Calculated properties

LDA predicts that a Hf dopant on a Zr site in Al$_2$CuNiIr$_2$Zr$_2$ in No. 115 (12.5% Hf substitution) has a density of states within about 0.4 eV of the Fermi level of 0.627 states/eV per atom.
r2SCAN predicts that a Pb dopant on an Al site in B2 AlCo (on 1 of 16 sublattice sites) has a density of states within about 0.4 eV of the Fermi level of 0.556 states/eV per atom.
optPBE-vdW predicts that a neutral Ca interstitial in BaCa3Al8 in Cm (36-atom cell) has a density of states within about 0.4 eV of the Fermi level of 0.504 states/eV per atom.
r2SCAN+SOC gives Sc5Sn2Sb in I4/mcm a density of states within about 0.4 eV of the Fermi level of 1.061 states/eV per atom.
r2SCAN-L predicts that CaLa2Ag2Al7 in R3m has a density of states within about 0.4 eV of the Fermi level of 0.426 states/eV per atom.
SCAN+rVV10 predicts that an Ag dopant on a Li site in Nb$_4$LaLi$_3$O$_{12}$ in No. 204 (on 1 of 6 sublattice sites) has a density of states within about 0.4 eV of the Fermi level of 0.198 states/eV per atom.
r2SCAN-L predicts that Ag$_2$Mg$_6$Ba in No. 123 has a density of states within about 0.4 eV of the Fermi level of 0.487 states/eV per atom.
vdW-DF3-opt2 predicts that Sc$_4$CP$_2$ in No. 55 has a density of states within about 0.4 eV of the Fermi level of 0.649 states/eV per atom.